When VNi in Amm2 is calculated with DFT (LDA), the density of states within about 0.2 eV of the Fermi level is 1.462 states/eV per atom.